Task: estimate the DD-PBE0 on HSE06 geometries result for a substitutional Tc impurity at the Ti site (Tc_Ti) in rutile titania (P4₂/mnm, no. 136) (charge -1, spin 1, about D2h symmetry, nucleus: Ti with 6 O at 1.92 to 1.98 Å, 3.6 Å from the atom with the most spin, mean of 4 alike) (remark: hardly checked against measurements for such a metal; much of the isotropic part may be the PAW potential's error; the orbital term is left out, and may be large).
Answer: ⁴⁷Ti isotropic hyperfine coupling constant 0.32 MHz